Simulation summary

Ru3P4 [C2/m]; r2SCAN+rVV10; density: 7.27 g/cc; decomposition energy (negative if stable): 41 meV per atom; crystal binding energy relative to isolated atoms: 5.52 eV per atom; total density of states (TDOS) at E_F: 0.19 per eV per atom
InVI3 [Pnma]; r2SCAN+U+rVV10; max. atomic moment: 2.71 μB; μ_0M: 0.21 T; energy change from FM to the most stable non-FM ordering: 1 meV per magnetic atom
NbFeBe4 [F-43m]; r²SCAN; net spin moment: 0.00 μB per atom
SmMn2Si2 [I4/mmm]; r²SCAN; density: 6.06 g/cc; decomposition energy (negative if stable): -60 meV per atom; total density of states (TDOS) at E_F: 0.67 per eV per atom